At the transition-state theory on r2SCAN+rVV10 with PBEsol's prefactor level, a single V adatom at a step running parallel to the close-packed rows of V(110) (remark: this method missed its lab check on barriers; the program warned about an electronic state; functionals disagree on its spin) shows a rate per path of hopping along the step's foot (25 °C) of 1.1e+09 s⁻¹, a rate per path of hopping along the step's foot (100 °C) of 5.4e+09 s⁻¹, a rate per path of hopping along the step's foot (250 °C) of 3.3e+10 s⁻¹ and a rate per path of hopping along the step's foot (400 °C) of 9.2e+10 s⁻¹.

According to binary-encounter-Bethe (BEB) theory on G0W0 levels//ωB97X-D3(BJ), gaseous SnF4(CO) (name: carbonyltetrafluorotin) (remark: not checked against measurements) has an electron energy at the peak of the ionization cross section of 108 eV.

According to hybrid DFT (HSE06), Zr-site Cr (CrZr) in monoclinic O2Zr in P21/c, monoclinic (charge -2, spin 2, about C1 symmetry, nucleus: O with 1 Cr at 2.12 Å and 3 Zr at 2.14 to 2.25 Å, 2.12 Å from the atom with the most spin) has a net p spin on the atom (in its PAW sphere) of -0.004 electrons.

According to PW6B95-D3(BJ)//ωB97X-D3(BJ), an intermediate of the gas-phase ligand exchange Rh(CH2CHCH2)3 + Al(N(CH3)2)3 → Rh(CH2CHCH2)2(N(CH3)2) + Al(CH2CHCH2)(N(CH3)2)2 (singlet, with both the old and the new bonds) (remark: not checked against measurements) has an enthalpy at 298 K relative to the separated reactants of -38.9 kJ/mol.

According to rev-vdW-DF2, the reaction Mo((CH3)3CN)2Cl2* → Mo(CH3C(CH2)(CH3)N)((CH3)3CN)Cl2* + H* on Mo(110) precovered with 11.4 Si per nm² (1.75 nm² cell) (remark: this method missed its lab check on clean surfaces' barriers; the surface itself rearranges; an adsorbed state may be short-lived) has an activation barrier from the adsorbed reactant of 1.77 eV.

At the binary-encounter-Bethe (BEB) theory on Hartree-Fock orbitals with an ωB97M-V threshold level, gaseous Ga(OH)(Me-amd)2 (name: bis(N,N'-dimethylacetamidinato)(hydroxo)gallium) (remark: not checked against measurements) shows a total electron-impact ionization cross section at 8 eV of 0.219 Å², a total electron-impact ionization cross section at 10 eV of 1.08 Å², a total electron-impact ionization cross section at 12 eV of 2.05 Å², a total electron-impact ionization cross section at 15 eV of 4.46 Å², a total electron-impact ionization cross section at 20 eV of 10.9 Å² and a total electron-impact ionization cross section at 30 eV of 21.0 Å².

At the DFT (r2SCAN) level, O_i near the a-ZrO2/a-Al2O3 interface (4.3 Å into the amorphous ZrO2 from interface 1, bonded to 1 O + 2 Zr at charge +2, bonded to 3 Zr at charge -2, Fermi level at the VBM of amorphous ZrO2, against O2 molecules) (remark: one site in one model; not checked against measurements) shows a formation energy (charge 0) of 0.43 eV and a formation energy (charge -1) of 2.02 eV.

At the DFT (r2SCAN) level, an In atom (bonded to 6 O; 3.68 Å from the defect) at an O vacancy with one H 2.8 Å away (charge -1; as H on metal; the missing O was bonded to 4 In; the metals nearest to the vacant site are In at 1.8 Å, In at 2.1 Å, In at 2.1 Å, In at 2.6 Å and In at 3.7 Å) in amorphous In2O3 (remark: such values missed their lab check, which had only other elements; a learned potential made the glass; it may ionize in a larger cell; metals trap two of the electrons, and in HSE06 such forms are almost never as stable as charge +1) shows a quadrupole coupling C_Q of ¹¹⁵In of 291 MHz and a field-gradient asymmetry η of 0.33.